DFT results

quartz (silicon(IV) oxide) (P3_221), complex of a Na interstitial defect and Zr on the Si site, lowest formation energy configuration for each q
functional: DFT-HSE06
remark: not checked against measurements
relaxation volume (charge state +1, electron reservoir at the VBM): 35.2 Å3
relaxation volume in charge state +1 with the Fermi level at the conduction band minimum: 52.0 Å3
biaxial strain coefficient of the formation energy ((001) plane, tensile strain positive) in charge state +1, Fermi energy at the valence-band maximum: -161 meV/%
dE_f/dε for uniaxial stress ∥ [100] (ε > 0 in tension, q = +1, EF = E_VBM, min. over orientations): -131 meV/%
max. dE_f/dε over orientations (uniaxial stress ∥ [100], tensile ε > 0, q = +1, EF = E_VBM): -15 meV/%

cubic SrTiO3 (Pm-3m) doped with Ce on 6.25% of the Ti sites (1.0×10²¹ cm⁻³), periodic dopants in charge state q = 0, undoped lattice parameters from r2SCAN, w/o SOC
functional: HSE06 on r²SCAN geometries
remark: not checked against measurements
calculated undoped host band gap: 3.306 eV

isolated Cu adatom on one pseudomorphic Cu layer grown on Pt(111)
functional: r²SCAN+rVV10
remark: the program warned about an electronic state; the added element's arrangement is assumed
distance to the closest Cu atom at the energetically most favorable site: 2.34 angstrom
adatom height at the lowest-energy site, relative to the outermost atom of the clean surface: 1.62 angstrom
Bader partial charge at the energetically preferred site: -0.03 e
adatom local spin magnetic moment, magnitude, by Hirshfeld analysis at the energetically most favorable site: 0.00 μB

interstitial C at the Σ5 (310)[001] symmetric tilt grain boundary in bcc Mo, 52-site bicrystal, 5.2 Å wide at its narrowest, GBs every 13 Å, one C atom per 0.31 nm² of GB, strained along the GB normal at 0 K with lateral lattice constants fixed, ε = 0 at the pristine bicrystal length, positive = tensile
functional: RPBE
remark: not fully relaxed
normal component of stress at 15% extension: 20.4 GPa

complex of one oxygen vacancy and 2 hydrogen atoms near the interface of amorphous Al2O3 with the β-Ga2O3(-201) substrate, a-Al2O3 side of interface 1, d = 3.1 Å
functional: DFT-r2SCAN
remark: one site in one model; a lower structure may be missing; its depth differs with its charge; not checked against measurements
binding energy (positive if bound) relative to 2 separate atoms of interstitial H 5.3 Å into the amorphous Al2O3 (Fermi level at the CBM of β-Ga2O3): 0.14 eV

an extra O atom in amorphous Ru50Zr50, mean over cells, without zero-point energy
functional: RPBE on rescaled r²SCAN geometries
remark: not checked against measurements; a most stable site has a host atom moved to another place, and a lower one may have been missed; for H in metallic glasses such barriers are mostly above the measured ones; a learned potential made the glass
diffusion activation energy: 1.92 eV

cubic lanthanum sesquioxide (Ia-3), Si interstitial defect
functional: r²SCAN with HSE06 band edges
remark: a further charge may be stable; a lower state may be missing
most positive stable charge: 4 e
minimum stable charge state: 3 e

surface decomposition of CH2CHCH* to CHCHCH* + H* on the Si termination of Mo5Si3(110)
functional: optB88-vdW//rev-vdW-DF2
remark: the same calculation in rev-vdW-DF2 missed its lab check
reaction barrier measured from the adsorbed reactant: 0.90 eV